Simulation summary

At the r²SCAN-D4/SMD//B3LYP-D4 level, the scission of the Si-N bond of SiF3-NH2 (a Si3N4 model cluster) by HF2⁻ in aqueous solution (3 additional explicit water molecules, 1 M etchant, associative mechanism) (remark: this method missed its lab check; no saddle was found, so a constrained structure stands in for it) shows a G(TS1) − G(separated reactants) for Si–F formation at 25 °C of 26.1 kJ mol⁻¹.

According to ωB97M-V/SMD//B3LYP-D4, the aqueous reaction of water with the SiCN model cluster Si(CH3)(OH)2-NHSiH3 that breaks the Si–N bond (microsolvated by 3 additional waters, in pure water, associative channel) (remark: this method missed its lab check; in ωB97M-V/SMD it lies below a neighboring minimum, so is no barrier from that side) has a first transition-state free energy with respect to infinitely separated reactants (silicon–oxygen bond formation and hydrogen transfer, 25 °C) of 97.3 kJ mol⁻¹ and a Gibbs free energy of TS2 (Si–N bond cleavage with 2 H transfers) relative to the separated reactants at 25 °C of 96.6 kJ mol⁻¹.

According to r²SCAN-D4/SMD//B3LYP-D4, the aqueous cleavage of the Si-F bond of Si(OSiH3)3-F (a cluster model of fluorinated SiO2) by H3PO4 (3 further explicit waters, etchant at 1 mol/L, associative path) (remark: this method missed its lab check; in ωB97M-V/SMD it lies below a neighboring minimum, so is no barrier from that side) has a G(TS1) − G(separated reactants) for Si–O formation at 25 °C of 45.1 kJ mol⁻¹.

According to LC-ωPBE-D3(BJ)/SMD//B3LYP-D4, Ge–Ge bond scission in GeH(GeH3)(SiH3)-GeH3 (SiGe cluster model) by aqueous F⁻ (3 extra explicit H2O, [etchant] = 1 M, direct route, no adduct) (remark: this method missed its lab check; no saddle was found, so a constrained structure stands in for it) has a free energy of TS1 (forming Ge-F, breaking Ge-Ge) relative to isolated reactants at 25 °C of 171.6 kJ mol⁻¹.